* triclinic Pd13Sn2 (P-1, No. 2), (010) face, 11.9 Å thick: DFT-r2SCAN nearest-neighbor distance averaged over all atoms 2.731 Å, extent of the slab's atomic coordinates along the surface normal 10.54 Å, min. internuclear distance 2.690 Å
* PtPd2Te3Se3 (P3m1), (11-20) surface, 3.9 Å film: DFT-r2SCAN nearest-neighbor distance averaged over all atoms 2.514 Å, extent of the slab's atomic coordinates along the surface normal 3.188 Å, min. internuclear distance 2.445 Å
* monoclinic Zn5S2SeTe2 (Cm, No. 8): DFT-PBEsol cell volume per atom 23.0 Å³ per atom
* MnS2 (P63mc), sheet, 1 layer: DFT (LDA) (remark: doubtful: it includes the strain energy of another functional's geometry) E_f -0.56 eV/atom
* tetragonal CaNi4AsP2 (P4/mmm, No. 123), S substituting for P (S_P), substituted fraction x = 1/8: PET-OMat-S (machine-learned potential) energy of substitution 0.38 eV
* hexagonal YScPd (P-62m, No. 189), (10-10) face, 6.1 Å thick: DFT-r2SCAN work function 2.99 eV
* tetragonal Pd4Ni4Pt (I4/mmm, No. 139): DFT-r2SCAN DOS within ~0.4 eV of E_F 1.080 states/eV per atom, DOS spin polarization near E_F -71.54 %, polycrystalline shear modulus in the Voigt-Reuss-Hill approximation 44.87 GPa, polycrystalline Young's modulus (Hill) 125.0 GPa, elastic stiffness c11 243.2 GPa, elastic stiffness c12 177.8 GPa
* orthorhombic Y2IrSi (Amm2, No. 38), (010) face, 10.3 Å thick: optB88-vdW DOS within ~0.2 eV of E_F 0.831 states/eV per atom
* hexagonal YTlSeTe (P-6m2, No. 187), neutral Se vacancy (V_Se), simulation box of 32 atoms: GW (G0W0@r²SCAN) (remark: doubtful) theoretical largest gap near E_F 0.815 eV
* trigonal ZrTi3C2S2 (P3m1, No. 156), (11-20) face, 4.8 Å thick: DFT (LDA) theoretical E_gap 0.00 eV
* tetragonal Ba3Ga2 (P4/mbm, No. 127), neutral Ga interstitial (Ga_i), simulation box of 30 atoms: DFT (LDA) DOS within ~0.4 eV of E_F 1.103 states/eV per atom
* RhSn4 (I41/acd), (110) surface, 6.6 Å film: DFT-PBEsol DOS within ~0.2 eV of E_F 0.578 states/eV per atom
* Rb2CuF5 (P4/mmm): r²SCAN+D3(BJ)-ATM maximum local spin moment 1.156 Bohr magnetons
* trigonal Al4N2PAs (P3m1, No. 156), (11-20) face, 5.3 Å thick: DFT-PBEsol theoretical E_gap 1.35 eV
* wurtzite magnesium telluride, Be substituting for Mg (Be_Mg), 4.17% Be substitution: WC theoretical largest gap near E_F 2.242 eV, theoretical occupied-unoccupied gap 2.242 eV; vs experiment: undoped MgTe (β, wurtzite, P63mc): band gap 3.49 eV (direct)
* tetragonal CaTaNO2 (I4/mcm, No. 140), W substituting for Ta (W_Ta), substituted fraction x = 1/8: SOGGA (remark: doubtful) net spin magnetic moment per cell 0.333 Bohr magnetons, maximum local spin moment 0.201 Bohr magnetons
* monoclinic VSn2TaTe5Se3 (Pm, No. 6): DFT-r2SCAN DOS within ~0.4 eV of E_F 0.447 states/eV per atom
* tetragonal HfFe2Al (P4/mmm, No. 123), neutral Fe on the Hf site (Fe_Hf), simulation box of 32 atoms: DFT-r2SCAN (remark: doubtful: the cells may be in different spin or electronic states, so their differences needn't come from the stated change) DOS within ~0.4 eV of E_F 0.769 states/eV per atom, DOS spin polarization near E_F -34.09 %, maximum local spin moment 2.695 Bohr magnetons
* orthorhombic HfNbN2 (Pbcm, No. 57), neutral Nb on the Hf site (Nb_Hf), simulation box of 32 atoms: r²SCAN+SOC DOS within ~0.4 eV of E_F 0.301 states/eV per atom
* triclinic Ga8P7As (P1, No. 1), neutral Ga vacancy (V_Ga) (site 5 of 8), simulation box of 32 atoms: DFT-r2SCAN average outward relaxation of the first-neighbor shell around the defect -0.067 Å, max. displacement of host atoms 0.114 Å
* Hf2SnGeO8 (I-4m2): MACE-MPA-0+D3(BJ) (machine-learned potential) bulk modulus K 200 GPa
* hexagonal CsNiI3 (P63/mmc, No. 194), (10-10) face, 13.7 Å thick: DFT-r2SCAN (remark: not the ground state) electron affinity χ 3.66 eV
* 9R-BaRuO3 (R-3m), Bi substituting for Ba (site 2 of 2), 1 in 6: DFT-HSE06 (remark: doubtful: the cells may differ in a second way, such as a distortion that only some of them made, so their differences needn't come from the stated change) DOS within ~0.4 eV of E_F 0.225 states/eV per atom
* orthorhombic In5AlP6 (Pmm2, No. 25), Mg substituting for In (Mg_In) (site 2 of 3), substituted fraction x = 1/10: LAK theoretical largest gap near E_F 1.927 eV, theoretical occupied-unoccupied gap 0.000 eV